{"formula": "TaPt3", "sg": "Pmmn, No. 59", "xc": "DFT (PBEsol)", "DOS near E_F (about ±0.4 eV) [states/eV per atom]": 0.533}
{"formula": "LaOs2B2", "sg": "Fddd, No. 70", "case": "La_Os^0, 30-site supercell", "xc": "DFT (r2SCAN)", "DOS near E_F (about ±0.4 eV) [states/eV per atom]": 0.301}
{"formula": "La5As4Bi", "sg": "I4/mmm, No. 139", "xc": "DFT (r2SCAN)", "DOS near E_F (about ±0.4 eV) [states/eV per atom]": 0.095}
{"formula": "4Hc-tantalum diselenide", "xc": "DFT (LDA)", "DOS near E_F (about ±0.4 eV) [states/eV per atom]": 0.680}
{"formula": "Mg3La4Y", "sg": "P4/mmm, No. 123", "xc": "hybrid DFT (HSE06)", "DOS near E_F (about ±0.4 eV) [states/eV per atom]": 0.972}
{"formula": "Sr2MgIn7", "sg": "P-4m2, No. 115", "xc": "optB88-vdW", "DOS near E_F (about ±0.4 eV) [states/eV per atom]": 0.303}
{"formula": "Sc2ZrN2", "sg": "R-3m, No. 166", "case": "In_Sc, 1 out of 14", "xc": "hybrid DFT (HSE06)", "DOS near E_F (about ±0.4 eV) [states/eV per atom]": 0.395}
{"formula": "CaMgIn", "sg": "I4/mmm, No. 139", "case": "H_i^0, 30-site supercell", "xc": "HISS", "DOS near E_F (about ±0.4 eV) [states/eV per atom]": 0.491}
{"formula": "SrPtGa", "sg": "P-6m2, No. 187", "case": "C_i^0, 24-site supercell", "xc": "DFT (PBEsol)", "DOS near E_F (about ±0.4 eV) [states/eV per atom]": 0.622}
{"formula": "ScPt7", "sg": "Fm-3m", "case": "neutral Sc-on-Pt antisite (next to 12 Pt), 32-atom cell", "xc": "hybrid DFT (HSE06)", "DOS near E_F (about ±0.4 eV) [states/eV per atom]": 0.710}
{"formula": "Zr3Pd4Sb4", "sg": "P1", "case": "neutral Zr vacancy (11-fold site), 33-atom cell", "xc": "DFT (r2SCAN)", "DOS near E_F (about ±0.4 eV) [states/eV per atom]": 0.442}
{"formula": "LuMn2C2", "sg": "Fddd, No. 70", "xc": "hybrid DFT (HSE06)", "DOS near E_F (about ±0.4 eV) [states/eV per atom]": 0.289}
{"formula": "Ti3Sn", "sg": "Pm-3m, No. 221", "case": "Ga_Sn, 1 out of 8", "xc": "HISS", "DOS near E_F (about ±0.4 eV) [states/eV per atom]": 0.780}
{"formula": "γ′-TaCo3", "case": "Sb_Ta, Sb doping level: 12.5%", "xc": "hybrid DFT (HSE06)", "DOS near E_F (about ±0.4 eV) [states/eV per atom]": 0.343}
{"formula": "Pt6GaGe", "sg": "I-42m, No. 121", "xc": "TM", "DOS near E_F (about ±0.4 eV) [states/eV per atom]": 0.487}
{"formula": "Ti3WAl2", "sg": "P4/mmm", "case": "neutral He interstitial, 24-atom cell", "xc": "DFT (LDA)", "DOS near E_F (about ±0.4 eV) [states/eV per atom]": 0.747}
{"formula": "Ti3Nb3Si4", "sg": "Amm2, No. 38", "case": "V_Ti^0 (6-fold site), 30-site supercell", "xc": "mBEEF", "DOS near E_F (about ±0.4 eV) [states/eV per atom]": 0.523}
{"formula": "VRu2Zn", "sg": "P4/mmm, No. 123", "case": "Hf_V, Hf doping level: 12.5%", "xc": "hybrid DFT (HSE06)", "DOS near E_F (about ±0.4 eV) [states/eV per atom]": 0.529}
{"formula": "Ti4Ir7Si6", "sg": "Im-3m", "case": "Mg substituting for Ti, 1 in 8", "xc": "DFT (PBEsol)", "DOS near E_F (about ±0.4 eV) [states/eV per atom]": 0.380}
{"formula": "Sc2Pd3Al", "sg": "P-3m1, No. 164", "case": "Al_Pd^0 (next to 1 Al, 6 Pd and 7 Sc), 48-site supercell", "xc": "DFT (r2SCAN)", "DOS near E_F (about ±0.4 eV) [states/eV per atom]": 0.508}
{"formula": "Pt3In4", "sg": "R-3m, No. 166", "xc": "r²SCAN+SOC", "DOS near E_F (about ±0.4 eV) [states/eV per atom]": 0.398}
{"formula": "epsilon-Fe5Al8", "case": "Mo_Al (12-fold site), 1 out of 16", "xc": "DFT (LDA)", "DOS near E_F (about ±0.4 eV) [states/eV per atom]": 0.791, "spin polarization around the Fermi energy [%]": -27.74, "largest single-site spin moment (m_max) [μB]": 1.665}
{"formula": "Ti5Co", "sg": "P63/mmc, No. 194", "case": "V_Co^0, 36-site supercell", "xc": "hybrid DFT (HSE06)", "remark": "doubtful: the average over energy may be far from the value at the Fermi level itself, and can even change the other way", "DOS near E_F (about ±0.4 eV) [states/eV per atom]": 0.869}
{"formula": "MgGdAg", "sg": "P31m, No. 157", "xc": "DFT (PBEsol)", "remark": "not the ground state", "DOS near E_F (about ±0.4 eV) [states/eV per atom]": 1.613, "spin polarization around the Fermi energy [%]": -44.28, "largest single-site spin moment (m_max) [μB]": 7.066}
{"formula": "Sc5Ir3", "sg": "P-1, No. 2", "xc": "hybrid DFT (HSE06)", "DOS near E_F (about ±0.4 eV) [states/eV per atom]": 0.489}
{"formula": "Mg4Ni5Sn6", "sg": "Cm, No. 8", "xc": "rev-vdW-DF2", "DOS near E_F (about ±0.4 eV) [states/eV per atom]": 0.464}
{"formula": "MnGaGe", "sg": "P4/nmm, No. 129", "case": "Ni_Ge, 1 out of 8", "xc": "DFT (PBEsol)", "DOS near E_F (about ±0.4 eV) [states/eV per atom]": 0.463, "spin polarization around the Fermi energy [%]": -17.46, "total spin magnetic moment of the cell [μB]": 15.23, "largest single-site spin moment (m_max) [μB]": 2.049}
{"formula": "cubic Laves phase lanthanum dialuminide", "sg": "Fd-3m, No. 227", "case": "N_i^0, 24-site supercell", "xc": "BEEF-vdW", "DOS near E_F (about ±0.4 eV) [states/eV per atom]": 0.586}
{"formula": "BaMg3Ga2", "sg": "C2/m", "xc": "DFT (PBEsol)", "DOS near E_F (about ±0.4 eV) [states/eV per atom]": 0.473, "Voigt–Reuss–Hill shear modulus [GPa]": 23.05, "VRH Young's modulus [GPa]": 57.80, "Poisson's ratio (Voigt–Reuss–Hill average)": 0.254, "longitudinal wave speed c_L in a polycrystal [km s⁻¹]": 4.243, "v_t (polycrystal) [km s⁻¹]": 2.438}
{"formula": "ZrRhZnIn", "sg": "F-43m, No. 216", "case": "Zn_In^0, 32-site supercell", "xc": "DFT (LDA)", "DOS near E_F (about ±0.4 eV) [states/eV per atom]": 0.459}
{"formula": "Ba2AgIn2", "sg": "C2/m, No. 12", "case": "Cd_In (3-fold site), 1 out of 12", "xc": "rev-vdW-DF2", "DOS near E_F (about ±0.4 eV) [states/eV per atom]": 0.603}
{"formula": "CaCu6As2", "sg": "P4/mmm, No. 123", "case": "V_As^0, 36-site supercell", "xc": "DFT (r2SCAN)", "DOS near E_F (about ±0.4 eV) [states/eV per atom]": 0.294}